Computed values

HSE06 on r2SCAN geometries gives an O atom (bonded to 2 In and 1 Ga; 2.79 Å from the defect) at interstitial H (charge -1; as H on metal; nearest metals Ga at 1.6 Å, In at 2.3 Å, Zn at 2.7 Å, Ga at 3.0 Å and Ga at 3.0 Å) in low-density a-InGaZnO4 (ρ = 4.75 g/cm³) (remark: such values missed their lab check; a learned potential made the glass; usually not the lowest form at this charge; includes a lasting rearrangement of the glass) a nuclear quadrupole coupling constant C_Q of ¹⁷O of 5.13 MHz.